Q: What does r²SCAN ΔSCF give for Sn on Si's site next to interstitial H in diamond cubic Si in Fd-3m (charge -1, atom: Si with 1 H at 1.62 Å, 3 Si at 2.34 Å and 1 Sn at 2.70 Å, 1.6 Å from the defect) (remark: such values missed their lab check; one k-point can split like atoms by about 0.3 eV; the frozen core may make Si's shifts 10 to 20% too large)?
A: The initial-state term of ΔE_B(Si 2p) (defective minus perfect crystal) is -0.50 eV and the core-hole screening component of the silicon 2p XPS chemical shift vs. the defect-free crystal is -0.01 eV.